## cubic LaInF6 [#225], +2% (001) biaxial strain
DSH+SOC results
theoretical band gap: 12.15 eV

## FeGe2 [I4/mcm], at 9 GPa
GGA-PBEsol results
volume: 13.0 Å³ per atom